aqueous-phase [MnO3(OH)], tetrahedral, singlet by B3LYP-D4/C-PCM with no outer waters → Mn–O_oxo distance 1.563 Å, Mn–OH bond length 1.738 Å